formula & symmetry & case & method & remark & result \\
\hline
AlNiPdTi & F-43m & - & DFT (r2SCAN) & - & energy of formation -0.67 eV per atom \\
TlKS₂ & P-6m2 & - & DFT (PBEsol) & - & elastic constant C13 4.78 GPa; elastic constant C33 34.02 GPa; elastic constant C44 8.82 GPa; Poisson's ratio (Hill average) 0.329; longitudinal speed of sound in a polycrystal 2.765 km/s; transverse speed of sound in a polycrystal 1.397 km/s \\
MoSiGe & P3212 & - & hybrid DFT (HSE06) & - & theoretical smallest direct gap 0.965 eV \\
Al₄BAs₃Sb₂ & R3m & at 2 GPa & hybrid DFT (HSE06) & - & volume 23.0 Å³ per atom \\
ordered AgBr₀.₇₅I₀.₂₅ & I-42m & - & DFT (r2SCAN) & - & energy of formation -0.49 eV per atom \\
Li3InAl2Se6 & I-4 & - & SCAN & - & theoretical band gap 2.85 eV \\
Zn₃PCl₃ & Pm & - & DFT (r2SCAN) & - & static permittivity 8.0 \\
In4PAsSb2 & R3m & - & r2SCAN+rVV10+SOC & - & volume 30.6 Å³ per atom \\
Ga₃AlRb₄Si₂Ge₂ & Imm2 & uniaxially strained by +1.6% along [001] & r2SCAN+SOC & - & theoretical band gap 0.25 eV \\
MoNa₂O₂Se₂ & C2/c & - & hybrid DFT (HSE06) & doubtful: it relaxed to a cell whose proportions differ from the given one's by over 8% & volume 23.8 Å³ per atom \\
AuAg₃La₂Si₄ & C222 & at 4.5 GPa & DFT (r2SCAN) & - & longest distance from Au to its first shell of neighbours 2.564 Å; change in volume -3.908 % \\
Mg₂SiGeO₆ & C2/m & - & DFT (r2SCAN) & - & mean lattice thermal conductivity at 300 K 9.339 W/(m K); mean lattice thermal conductivity at 300 K with a single isotope of each element 9.444 W/(m K) \\
Zn₂HgMgTe₄ & P3m1 & -1% biaxial strain parallel to (0001) & revTPSS & - & theoretical band gap 0.65 eV \\
InLuSe₂ & Cm & - & PET-OMAD-S (machine-learned potential) & - & bulk modulus 40 GPa \\
GaIn₂Ag₃Pd₃Pt₃ & Cmm2 & - & hybrid DFT (HSE06) & - & theoretical band gap 0.00 eV \\
RuMn₃Sc₂Si₄ & C222 & - & MACE-MPA-0 (machine-learned potential) & - & shear modulus (Hill average) 64.47 GPa; Young's modulus (Hill average) 164.1 GPa; highest zone-centre vibration of the computed cell 429.2 cm⁻¹; energy of mixing from ScMn2Si2 and ScRu2Si2 in the I4/mmm structure 4.989 meV/atom; Poisson's ratio (Hill average) 0.273; longitudinal speed of sound in a polycrystal 6.327 km/s \\